Calculated properties

According to r2SCAN, wurtzite InSb (+1.5% uniaxial strain along [0001]) has a strain energy of 1.875 meV atom⁻¹ and a stress along the uniaxial loading direction (positive for tension) of 1.127 GPa.